crystal; symmetry; case; functional; remark; result
additional titanium atom in the amorphous Al3O3N matrix; -; q = +1, E_F = E_g/2 above the VBM, average of the lowest-energy sites of all cells; DD-PBE0 on r2SCAN geometries; "not checked against measurements; a learned potential made the glass"; E_sol vs. isolated Ti atom -3.90 eV
4H-SiC; P63mc; Be on Si's site next to interstitial O, 4H polytype, charge 0, Cs symmetry, local vibrational mode: the 2nd highest of 2; r²SCAN; may lie within the host's longitudinal optical band; "fractional contribution of the defect's beryllium atom to the kinetic energy of the mode 0.37; kinetic energy fraction of the mode localized on the larger contributor of the 2 C neighbors at 1.71 Å from the defect Be 0.21; lesser of the fractional contributions to the mode kinetic energy from the 2 C neighbours 1.71 Å away from the Be of the defect 0.16; inclination to the c axis of the motion of the beryllium atom in the defect 58 deg"
a-Ga2O3; -; "Ga atom (bonded to 4 O; 3.99 Å from the defect) at an O vacancy holding two H (charge +2; as one H on metal and a hydroxyl; the missing O was bonded to 3 Ga; nearest metals Ga at 1.8 Å, Ga at 1.9 Å, Ga at 2.3 Å, Ga at 3.0 Å and Ga at 3.7 Å)"; HSE06 on r2SCAN geometries; "such values missed their lab check; a learned potential made the glass; the sign means little, as η is near 1"; gallium-71 quadrupolar coupling C_Q -8.7 MHz
Si–Si bond scission by HF2⁻ in water for the silicon model cluster SiH2(SiH3)–SiH3; -; with 4 extra explicit water molecules and 1 M etchant, via an associative route; ωB97M-V/SMD//B3LYP-D4; "this method missed its lab check; the change with temperature is unreliable"; "Gibbs free energy barrier at 80 °C (largest rise from the reactants or any preceding minimum) 113.9 kJ/mol; log10 k (Eyring, per bond, k in s⁻¹, 80 °C, 1 M etchant) -4.0"